First-principles data

finite-field PBEsol run on dimerized Ge(100) slab (2×1 reconstruction, one terminal H per dimer atom), those unreacted Ge-H bonds that were held in place (7 per cell) around the step Ge-H* + Hf(NEtMe)4 → Ge-NEtMe* + HfH(NEtMe)3, cell area 1.3 nm² (remark: not checked against measurements; the product may have lower forms; each bond is taken as a local mode) finished: combined infrared band strength of their stretches following the step, for polarisation normal to the surface = 147 km/mol
finite-field PBEsol run on Si(100)-(2×1), with one NH2 and one H on each dimer, and every NH2 on the same side of the row, those unreacted N-H bonds that were held in place (2 per cell) around the step N-H* + SiMe3(NMe2) → N-SiMe3* + HNMe2, 1.2 nm² cell (remark: not checked against measurements; each bond is taken as a local mode) finished: total IR int. of their str. modes (before step, out-of-plane E-field) = 4 km/mol